With PBEsol, we obtain for the zirconium vanadium nitride ZrVN2 [#166] (remark: without LO-TO splitting) an ω_max(Γ) of 575 cm^-1.